ThB$_2$C in R$\bar{3}$m, no. 166 was studied in PBEsol, where its ΔH$_f$ equals -0.5 eV per atom.
Within r2SCAN, Ca$_{16}$PtSi$_7$O$_{32}$ in Cm, no. 8 is found to have a ΔH$_f$ of -3.1 eV per atom.